[r2SCAN] tetragonal AlMn2Mo (P4/mmm, #123) (remark: doubtful): bulk elastic modulus = 120 GPa